Calculated properties

CsF6HgMnRb in F-43m was studied in r²SCAN, where its theoretical band gap equals 1.14 eV.